Simulation summary

Q: What does DFT (r2SCAN) give for the (11-20) surface of delta-WN (P-6m2) (8.5 Å film) (remark: doubtful: it includes the strain energy of another functional's geometry)?
A: The surface energy is 1.88 J/m2.